DFT results

formula; system; functional; remark; log10(r_net / s⁻¹) per site at 150 °C, competing reactions neglected; log10(r_net / s⁻¹) per site at 250 °C, competing reactions neglected; log10(r_net / s⁻¹) per site at 350 °C, competing reactions neglected
amorphous SiO2 with 4.1 OH per nm²; "reaction O-H* + Ru(EtCp)(dmpd) → O-Ru(EtCp)* + Hdmpd (Ru(EtCp)(dmpd) = (2,4-dimethylpentadienyl)(ethylcyclopentadienyl)ruthenium) at a full inhibitor layer of (dimethylamino)trimethylsilane (bound by SiMe3(NMe2) + H* → SiC3H9* + C2H7N; 2.8 per nm²), 1.45 nm² cell, gas at 10 Pa"; transition-state theory on rev-vdW-DF2//r2SCAN+rVV10; "not checked against measurements; from a constrained structure, not a true saddle; one patch of a glass that a learned potential made; the slab has a lower form; with estimated vibrations"; -29.4; -24.1; -20.5